Calculated properties

Task: estimate the DFT-r2SCAN result for Cs3B6H12S4Br (space group P63mc) (at 300 K).
Answer: a-axis κph within one 100 nm crystallite 0.30 W/m-K, phonon thermal conductivity in the b direction inside one 100 nm grain 0.30 W/m-K and single-grain lattice thermal conductivity κl (c axis, 100 nm grain) 0.42 W/m-K

Q: What does DD-RSH-CAM give for Nb_Ti in karrooite (magnesium dititanate) (space group Cmcm, no. 63) (remark: further charges may be stable)?
A: The donor level (0/+1) below Ec is 0.90 eV.

Task: estimate the r²SCAN with spin–orbit coupling result for positive charge carriers (holes) in Al5C3N (space group P63/mmc, no. 194).
Answer: maximum power factor divided by relaxation time at room temperature 12 ×10¹⁰ W/(m K² s), maximum power factor divided by relaxation time at 600 K 37 ×10¹⁰ W/(m K² s) and maximum power factor divided by relaxation time at 900 K 60 ×10¹⁰ W/(m K² s)

Task: estimate the DFT-r2SCAN result for In5PtPdCa (space group Imm2, no. 44).
Answer: asymmetry parameter of the electric field gradient at Pd 0.26

Task: estimate the r²SCAN with spin–orbit coupling result for Ni4Rh3Ir4 (space group Immm).
Answer: MAE per unit volume 0.44 MJ/m³ and MCA energy 0.13 meV per magnetic atom

Task: estimate the r²SCAN+rVV10 shifted to the HSE06 gap result for Pu2CeRb3S6 (space group C2/m, no. 12).
Answer: real part of the refractive index at 589 nm with the electric field 4° off the a axis 2.21

Task: estimate the DD-RSH-CAM result for O vacancy in Ba2BiSbO6 (space group R-3).
Answer: transition level (-2/0) below Ec 0.70 eV

Q: What does DFT-HSE06 give for the V_Al–Sr_La center in rhombohedral lanthanum aluminium oxide (space group R-3c, no. 167) (remark: a level of Sr_La–v_Al may be missing)?
A: The metastable double acceptor level (-2/-1) above Ev is 1.47 eV, the metastable double acceptor level (-2/-1) below Ec is 4.00 eV, the metastable triple acceptor level (-3/-2) above Ev is 1.37 eV, the metastable triple acceptor level (-3/-2) below Ec is 4.10 eV, the metastable transition level (-4/-3) above Ev is 1.07 eV and the metastable transition level (-4/-3) below Ec is 4.39 eV.

Q: What does r²SCAN with spin–orbit coupling give for PtCoGe (space group P21/m, no. 11)?
A: The mL(Co) with the spin axis along [1 0 0.53] is 0.061 μ_B, the mL(Pt) with the spin axis along [1 0 0.53] is 0.009 μ_B, the mL(Ge) with the spin axis along [1 0 0.53] is 0.000 μ_B, the mL(Co) with the spin axis along [1 0 −0.85] is 0.054 μ_B, the mL(Pt) with the spin axis along [1 0 −0.85] is 0.013 μ_B and the mL(Ge) with the spin axis along [1 0 −0.85] is 0.002 μ_B.

Q: What does DFT-r2SCAN give for Al2PtMg3Y3 (space group P-62m, no. 189)?
A: The electric field gradient Vzz at Pt is 1.14 ×10²¹ V/m² and the asymmetry parameter of the electric field gradient at Pt is 0.00.

Task: estimate the DFT-r2SCAN result for strontium closo-dodecaborate (SrB12H12) (space group P31c, no. 159) (evaluated at temperature T = 600 K).
Answer: lattice component of thermal conductivity (κl) 0.91 W/m-K, isotopically pure κph 0.92 W/m-K, κ_lat (grain size 100 nm) 0.83 W/m-K, lattice heat diffusivity 0.33 mm²/s and heat-capacity-weighted anharmonic linewidth-to-frequency ratio in percent 2.0

Q: What does r²SCAN+rVV10 give for α-W(100) on top of cubic In2O3(100) (remark: this method failed a lab check: work of separation)?
A: The work of separation per unit area is 3.09 J/m².

Task: estimate the r²SCAN+rVV10 result for V_Y⁰ in yttrium hypocarbide electride (Y-rich limit).
Answer: formation enthalpy 3.63 eV

Q: What does DFT-r2SCAN give for a-Co72Nb6P17C5 (remark: a learned potential made the glass; the density missed its lab check)?
A: The mean coordination by solid-angle shells is 11.641 and the mean bond length by solid-angle shells is 2.493 Å.

Task: estimate the r²SCAN+U result for Mg30MnAlO32 (space group P4/mmm).
Answer: spin polarization ratio at the Fermi level -97 %

Q: What does DFT-r2SCAN give for Os-189 Moessbauer spectrometry of OsCrLi4O6 (space group C2, no. 5)?
A: The signed quadrupole coupling constant (QCC) of Os is -1.40 mm/s, the electric field gradient Vzz at Os is -1.96 ×10²¹ V/m² and the asymmetry parameter of the electric field gradient at Os is 0.51.